Compound	Space group	System	Theory	Remark	Result
Cs2PtH4	P4_2/mnm	-	PBEsol	-	formation energy -0.43 eV per atom
FePt3	P4/mmm	tin atom occupying an iron lattice site, substituted fraction x = 1/8	SevenNet-l3i5 (machine-learned potential)	-	substitution energy -0.73 eV
MoCo3Si5	P3m1	(11-20) surface, 5.7 Å film	HSE06	doubtful: it includes the strain energy of another functional's geometry	surface energy 2.26 J/m²
MgGa2SnN4	Pmm2	-	HSE06	-	onset of strong absorption (10 per μm) 3.832 eV; reflectance at 589 nm 16.86 %; refractive index at 589 nm 2.388; extinction coefficient at 589 nm 0.102; refractive index at 193 nm 2.656; extinction coefficient at 193 nm 0.823
TiNb2C2	C2/c	-	rev-vdW-DF2	-	density of states within about 0.4 eV of the Fermi level 0.523 states/eV per atom
Hf2Nb4CN5	P3m1	neutral nitrogen vacancy defect (site 4 of 5), 48-site supercell, all Δμ = 0 relative to the elemental phases	MACE-MPA-0 (machine-learned potential)	-	formation energy 1.86 eV
HfTeSe4	P2/m	ultrathin sheet, layer count 4	rVV10	-	cleavage energy 0.40 J/m²
Sr2Ag3ZnAl4	P-4m2	lead atom occupying an aluminum lattice site (site 1 of 3), x_Pb = 25%	r2SCAN	-	density of states within about 0.4 eV of the Fermi level 0.431 states/eV per atom
wolframite-type gallium niobate	-	-	HISS+SOC	-	mean electron effective mass 0.96 electron masses
dititanium carbide	-	(100) surface slab, ~10 Å thick, outermost Ti replaced by Ta	PBEsol	-	density of states within about 0.2 eV of the Fermi level 0.785 states/eV per atom
Ge6TeSe5	Cm	neutral selenium vacancy defect (site 3 of 3), 36-site supercell, all Δμ = 0 relative to the elemental phases	PET-OMat-S (machine-learned potential)	-	formation energy 2.19 eV
LiBa3Ru2O9	P-3m1	neutral barium vacancy defect (site 1 of 2), 30-site supercell, all Δμ = 0 relative to the elemental phases	HSE06	doubtful: it includes the strain energy of another functional's geometry	formation energy 7.91 eV
Cd4Zn4Se7Te	Pm	-	r2SCAN	-	calculated widest gap near the Fermi level 1.093 eV; calculated gap between filled and empty levels 1.093 eV
TaNbMoAl9	Fmm2	-	PBEsol	-	density of states within about 0.4 eV of the Fermi level 0.329 states/eV per atom
ScV2Ga4(101) surface	I4/mmm	thickness t = 16.0 Å	HLE17	-	density of states within about 0.2 eV of the Fermi level 0.774 states/eV per atom
Ba3SrNb2O9	P-3m1	Sc substituting for Ba (12-fold site), 1 in 9	PET-OMat-S (machine-learned potential)	doubtful: the cell's symmetry or starting geometry may have kept it from a lower structure	substitution energy 1.41 eV
GaB3P4	Amm2	-	r2SCAN	-	bulk modulus 127 GPa
CaZn2AlSi(100) surface	I-4m2	thickness t = 4.0 Å	HSE06	doubtful	density of states within about 0.2 eV of the Fermi level 0.520 states/eV per atom
ordered InP0.25As0.25Sb0.5	Amm2	tellurium atom occupying an arsenic lattice site, substituted fraction x = 1/4	PBEsol+D3(BJ)	doubtful: it includes the strain energy of another functional's geometry	substitution energy 0.22 eV
Mg2Ir5B2As	P4/mbm	fluorine atom occupying a boron lattice site, substituted fraction x = 1/12	HSE06	-	density of states within about 0.4 eV of the Fermi level 0.187 states/eV per atom
MgCd3Zn2O6	Cm	neutral oxygen vacancy defect (site 6 of 6), 24-site supercell, all Δμ = 0 relative to the elemental phases	TM	doubtful: it includes the strain energy of another functional's geometry	formation energy 3.00 eV
Ta5Mo(110) surface	P4/mmm	thickness t = 6.9 Å	r2SCAN	-	work function 4.79 eV
Hf4IrAs	P4/mcc	-	r2SCAN	-	density of states within about 0.4 eV of the Fermi level 0.771 states/eV per atom
MgHfCuZn(110) surface	F-43m	thickness t = 4.5 Å	MACE-MPA-0 (machine-learned potential)	-	surface energy 1.09 J/m²
V2CS2	P-3m1	neutral carbon vacancy defect, 35-atom host supercell	TM	-	density of states within about 0.4 eV of the Fermi level 0.470 states/eV per atom
RuH	Fm-3m	(110) surface, 5.6 Å film	PBEsol	-	work function 4.53 eV
MgAu4CuAl2	R-3m	neutral magnesium vacancy defect, 32-atom host supercell	HSE06	-	density of states within about 0.4 eV of the Fermi level 0.242 states/eV per atom
NaFeAlH6	P312	neutral interstitial fluorine atom, 72-atom host supercell	LDA	-	net spin moment of the cell 1 μB
Fe5Co	P-3m1	zinc atom occupying an iron lattice site (site 2 of 5), x_Zn = 2.5%	PBEsol	doubtful	spin polarisation near the Fermi level 5.46 %; net spin moment of the cell 13.05 μB; largest spin moment on one atom 1.610 μB
Fe7Ni2(0001) surface	P-3m1	thickness t = 14.6 Å	PBEsol+DMFT	-	largest lasting moment of a d shell in the paramagnet 2.677 μB; largest instantaneous moment of a d shell 2.846 μB
CoPd4Al5	P4/mmm	-	optPBE-vdW	-	net magnetic moment 0.05 μB per atom
Rb2CrCl4	I4/mmm	-	PBEsol+DMFT	-	largest lasting moment of a d shell in the paramagnet 3.924 μB; largest instantaneous moment of a d shell 3.978 μB